## thallium aluminum molybdenum oxide (TlAlMo2O8) [P-3m1, No. 164]
r2SCAN results
dν/dP of the highest-wavenumber mode: 6.9 cm-1/GPa
γi of the highest-frequency mode: 0.24
smallest Gruneisen parameter of phonon modes at 50 cm-1 and above: -0.5
bulk modulus: 35 GPa

## Zn4MnS5 [P3m1]
HSE06 results
high-frequency dielectric constant: 5.11
index of refraction (n): 2.26
birefringence Δn: 0.016
below-gap reflectance: 0.149
αe: 27.5 Å³ per formula unit

## tantalum gold sulfide (Ta5AuS) [F-43m, No. 216]
r2SCAN results
largest phonon frequency in the Brillouin zone: 341 cm⁻¹
average phonon wavenumber: 155 cm⁻¹
Debye temperature θD from the average phonon frequency: 297 K
widest gap in the phonon density of states: 66 cm⁻¹
E_ZPE: 28.8 meV/atom
cV(298 K): 0.146 J g⁻¹ K⁻¹

## Li-aegirine (LiFeSi2O6) [C2/c, No. 15]
r²SCAN+U and HSE06 results
frequency ω of the strongest infrared-active mode: 869 cm⁻¹
maximum IR mode intensity: 1624 km/mol
total integrated IR intensity: 8688 km/mol
highest infrared-active longitudinal optical mode frequency: 1179 cm⁻¹